Within RPBE on r2SCAN geometries, iron interstitial migration in nickel monosilicide (Pnma) (axes b < a < c) is found to have a magnetic moment of Fe (in the lowest state) of 0.25 μB. Iron on an aluminum site at an antiphase domain boundary lying on (110) in nickel monoaluminide (Pm-3m) (with a shift of 1/2[1-11], after sliding sideways from the ideal structure) was studied in DFT (r2SCAN), where its magnetic moment of Fe (on the site nearest the fault plane) equals 2.96 μB and its magnetic moment of Fe (far from the fault) equals 3.00 μB. Within DFT (r2SCAN), iron on the gallium site at the (10-10) inversion domain boundary (IDB*) in gallium nitride (P63mc) (charge 0) is found to have a magnetic moment of Fe (on the site nearest the fault plane) of 3.90 μB and a magnetic moment of Fe (far from the fault) of 3.91 μB. Within DFT (r2SCAN), substitutional Fe on the W site at a stacking fault on the (110) plane in tungsten disilicide (I4/mmm) (with a shift of 1/4[1-11]) is found to have a magnetic moment of Fe (on the site nearest the fault plane) of 1.69 μB and a magnetic moment of Fe (far from the fault) of 1.86 μB. Fe_Al at the (111) CTB in aluminum (Fm-3m) was studied in DFT (r2SCAN), where its magnetic moment of Fe (on the site nearest the fault plane) equals 2.33 μB and its magnetic moment of Fe (far from the fault) equals 2.31 μB.